With vdW-DF-cx, we obtain for YFe2Ga2C in P4/mmm a volume of 13 Å³/atom.